Formula & System & Method & Result \\
\hline
Pt2 Ru1 Sc3 & (10-10)-oriented slab, approximately 12 Å thick, {211} in cubic notation & r2SCAN & near-Fermi-level density of states (DOS, window half-width ≈ 0.2 eV) 0.495 states/eV per atom \\
ilmenite-type CoTiO3 & (0001) slab, film thickness 18.4 Å & r2SCAN & near-Fermi-level density of states (DOS, window half-width ≈ 0.2 eV) 0.286 states/eV per atom; spin polarization near the Fermi level -100 %; largest atomic spin magnetic moment 2.654 μ_B \\